{"compound": "p(2×2) asymmetric-dimer phase of clean Si0.5Ge0.5(100)", "system": "Xe atom (no bond to the surface) of reacted XeF2 (split into Xe (with no bond to the surface) and 2 × F (on Si)), coverage 0.82 per nm²", "method": "PBEsol ΔSCF on r2SCAN+rVV10 geometries", "remark": "its lab check passed, but had no case like this; one random arrangement of the alloy; other products may be lower", "Xe 3d5/2 binding energy (referenced to the vacuum level of the adsorbate-free surface, calibrated to one measured line) [eV]": 675.15}